DFT results

PBEsol on r2SCAN geometries predicts that the model's only Pt atom bonded to nine Pt and two Al in the electrode in a stack of amorphous Al2O3 between Pt(111) electrodes (remark: atoms' shifts narrowly missed their lab check; one small model of the interface) has an initial-state Pt 4f core-level shift relative to the average line inside the electrode of -0.28 eV.